First-principles data

[r2SCAN] Ge(CO3)2 [Pa-3, #205]: volumetric mass density = 3.44 g cm⁻³, cohesive energy E_c = 5.44 eV per atom
[r2SCAN] Mn2Ru4GaGe [R-3m]: volumetric mass density = 10.28 g cm⁻³, ΔE vs. competing phases = -11 meV atom⁻¹, cohesive energy E_c = 5.15 eV per atom, total density of states (TDOS) at E_F = 0.53 per eV per atom
[r2SCAN] LaGeSbO6 [P312]: volumetric mass density = 5.97 g cm⁻³, ΔE vs. competing phases = -37 meV atom⁻¹, cohesive energy E_c = 5.41 eV per atom
[r2SCAN] TiMo7 [P4/mmm, #123]: volumetric mass density = 9.57 g cm⁻³, ΔE vs. competing phases = 5 meV atom⁻¹, cohesive energy E_c = 5.60 eV per atom, total density of states (TDOS) at E_F = 0.49 per eV per atom
[r2SCAN+rVV10] monoclinic SiP2O7: volumetric mass density = 3.14 g cm⁻³, ΔE vs. competing phases = -47 meV atom⁻¹, cohesive energy E_c = 5.74 eV per atom; vs experimental value: SiP2O7 (AIII, monoclinic, P21/c): density = 3.046 g/cm³ (single crystal, X-ray density, X-ray diffraction)
[r2SCAN+rVV10] Bi3AsS3 [P21/m, #11]: volumetric mass density = 6.99 g cm⁻³, ΔE vs. competing phases = 66 meV atom⁻¹, cohesive energy E_c = 3.12 eV per atom
[optB86b-vdW] HfSiS [P4/nmm, #129]: volumetric mass density = 7.99 g cm⁻³, ΔE vs. competing phases = -112 meV atom⁻¹, total density of states (TDOS) at E_F = 0.14 per eV per atom
[r2SCAN+rVV10] Sc5As4Te [Immm, #71]: volumetric mass density = 5.10 g cm⁻³, ΔE vs. competing phases = 30 meV atom⁻¹, cohesive energy E_c = 5.15 eV per atom, total density of states (TDOS) at E_F = 0.21 per eV per atom
[r2SCAN] GdSF [P4/nmm, #129]: volumetric mass density = 6.86 g cm⁻³, ΔE vs. competing phases = -38 meV atom⁻¹, cohesive energy E_c = 5.93 eV per atom; vs experimental value: density = 6.85 g/cm³ (tetragonal PbFCl type, X-ray density)
[r2SCAN] naumannite (Ag2Se): volumetric mass density = 8.11 g cm⁻³, ΔE vs. competing phases = -60 meV atom⁻¹, cohesive energy E_c = 2.89 eV per atom, total density of states (TDOS) at E_F = 0.02 per eV per atom; vs experimental value: density = 8.2 g/cm³ (orthorhombic), cohesive energy = 2.91 eV per atom (heats of formation)
[r2SCAN] Nb4O5 [P42/nmc]: volumetric mass density = 7.02 g cm⁻³, ΔE vs. competing phases = 14 meV atom⁻¹, cohesive energy E_c = 6.85 eV per atom
[r2SCAN] CaHg2 [P6/mmm, #191]: volumetric mass density = 9.68 g cm⁻³, ΔE vs. competing phases = -31 meV atom⁻¹, total density of states (TDOS) at E_F = 0.42 per eV per atom
[r2SCAN+rVV10] Sr2Ni [Pnma, #62]: volumetric mass density = 3.57 g cm⁻³, ΔE vs. competing phases = 34 meV atom⁻¹, cohesive energy E_c = 2.91 eV per atom, total density of states (TDOS) at E_F = 0.60 per eV per atom
[r2SCAN] Be2Si2Sb3P [C2]: volumetric mass density = 4.37 g cm⁻³, ΔE vs. competing phases = 63 meV atom⁻¹, cohesive energy E_c = 3.55 eV per atom
[r2SCAN] ThCr2Si2-type LaCo2P2: volumetric mass density = 6.65 g cm⁻³, ΔE vs. competing phases = -8 meV atom⁻¹, cohesive energy E_c = 5.03 eV per atom, total density of states (TDOS) at E_F = 0.58 per eV per atom
[r2SCAN] La2Cu15Al2 [R-3m]: volumetric mass density = 7.82 g cm⁻³, ΔE vs. competing phases = 48 meV atom⁻¹, cohesive energy E_c = 4.01 eV per atom, total density of states (TDOS) at E_F = 0.56 per eV per atom
[r2SCAN] Na2Zn2Si2O7 [Ama2, #40]: volumetric mass density = 3.59 g cm⁻³, ΔE vs. competing phases = -5 meV atom⁻¹, cohesive energy E_c = 5.05 eV per atom
[HSE06] LiSmMo2O8 [I-4]: volumetric mass density = 5.19 g cm⁻³
[r2SCAN] Tb2MgGe2 [P4/mbm, #127]: volumetric mass density = 7.21 g cm⁻³, ΔE vs. competing phases = -29 meV atom⁻¹, total density of states (TDOS) at E_F = 0.26 per eV per atom
[r2SCAN+rVV10] ordered CaTe0.75S0.25 [P-4m2, #115]: volumetric mass density = 3.28 g cm⁻³, ΔE vs. competing phases = 300 meV atom⁻¹, cohesive energy E_c = 4.20 eV per atom
[r2SCAN] Na3GeTaSi3O12 [Cc]: volumetric mass density = 4.09 g cm⁻³, ΔE vs. competing phases = 39 meV atom⁻¹, cohesive energy E_c = 5.81 eV per atom
[r2SCAN] TiV6Mo5 [Cmmm, #65]: volumetric mass density = 8.00 g cm⁻³, ΔE vs. competing phases = 24 meV atom⁻¹, cohesive energy E_c = 5.17 eV per atom, total density of states (TDOS) at E_F = 0.89 per eV per atom
[r2SCAN+rVV10] ordered Cd0.2Zn0.8S [R3m, #160]: volumetric mass density = 4.35 g cm⁻³, ΔE vs. competing phases = 20 meV atom⁻¹, cohesive energy E_c = 3.25 eV per atom
[r2SCAN+rVV10] ZrSe3 [P21/m, #11]: volumetric mass density = 5.64 g cm⁻³, ΔE vs. competing phases = -61 meV atom⁻¹, cohesive energy E_c = 4.75 eV per atom